Simulation summary

Compound & System & Functional & Remark & CQ(¹⁴N) [MHz] & net unpaired spin inside the atomic Voronoi polyhedron [electrons] \\
\hline
aluminum nitride & Be_Al–Zn_Al, charge -1, spin 1/2, about Cs symmetry, nucleus: N with 1 Be at 1.81 Å, 2 Al at 1.90 Å and 1 Zn at 2.24 Å, with the most spin & r²SCAN on HSE06 geometries & - & 5.34 & 0.596 \\
hexagonal boron nitride & C_N–V_B, at the measured lattice, charge -1, spin 1/2, about C1 symmetry, nucleus: N with 2 B at 1.47 to 1.59 Å and 1 C at 1.59 Å, 1.59 Å from the atom with the most spin & r²SCAN on HSE06 geometries & a lower, rearranged state exists & 3.53 & 0.049 \\